First-principles data

crystal	case	method	remark	result
α-cristobalite SiO2(101) slab terminated by 4.9 single Si–OH groups per nm² of surface	etch step (*O)3SiBr + HF(g) + H2O(g) → (*O)2SiBrF + *OH + H2O(g) (HF breaking the Si-O back bond, with H2O as the proton's relay), 1.63 nm² supercell	HSE06-D3(BJ)//r²SCAN+rVV10 with a ωB97M-V cluster correction	not checked against measurements	total adsorption energy of the two co-adsorbed reactants (negative for exothermic adsorption) -1.25 eV; ΔE (separated reactants → separated products) 0.70 eV; energy of the adsorbed products relative to the separated reactants 0.01 eV
Si(110), with one H on each top Si atom	etch step (*Si)(*SiH)2SiH + HF(g) + NH3(g) → (*Si)(*SiH)2SiF + H2(g) + NH3(g) (HF replacing H, with NH3 as the proton's relay), 1.25 nm² cell	HSE06-D3(BJ)//r²SCAN+rVV10 with a CCSD(T) cluster correction	not checked against measurements	total adsorption energy of the two co-adsorbed reactants (negative for exothermic adsorption) -0.74 eV; ΔE (separated reactants → separated products) -0.91 eV; energy of the adsorbed products relative to the separated reactants -1.13 eV; E_des (both gaseous products together) 0.22 eV